Calculated properties

Compound, Symmetry, Case, Functional, Remark, Result
zirconium silicate (ZrSiO4), #141, "La on the Zr site adjacent to a missing O atom (La_Zr–v_O), defect charge +2, electron spin 1/2, point symmetry ~C1", PBEsol on HSE06 geometries, the defect's images may have set the spin's place, spin population summed over all La atoms 0.01 electrons; spin population summed over all O atoms 1.02 electrons; spin population summed over all Si atoms -0.01 electrons; spin population summed over all Zr atoms -0.02 electrons
monoclinic zirconia, #14, "La on the Zr site adjacent to N on the O site (La_Zr–N_O), charge state +1, total spin 1/2, O site with CN = 3 (avg. O–Zr 2.09 Å), point group ≈ C1", PBEsol on HSE06 geometries, -, spin population summed over all La atoms 0.00 electrons; spin population summed over all N atoms 0.69 electrons; spin population summed over all O atoms 0.28 electrons; spin population summed over all Zr atoms 0.02 electrons